First-principles data

H/Si(111) (initially one H atop each surface Si) with 2.6 × 10¹⁴ cm⁻² of the H replaced by Cl, recoil ejection of SiCl from the surface, recoil: 9.603 eV to whole SiCl, direction: outward normal, Si-Si bonds to surface: 3, depth of group's Si below highest atom: 2.08 Å, cell: 1.15 nm², temperature: 0 K, one trajectory by r²SCAN molecular dynamics -> force on SiCl at 9.69 fs (positive back toward the surface) 3.41 eV/Å, force on SiCl at 20.19 fs (positive back toward the surface) 4.85 eV/Å, force on SiCl at 33.98 fs (positive back toward the surface) 3.90 eV/Å, force on SiCl at 49.37 fs (positive back toward the surface) 2.17 eV/Å, force on SiCl at 69.17 fs (positive back toward the surface) 1.82 eV/Å, force on SiCl at 93.37 fs (positive back toward the surface) 0.69 eV/Å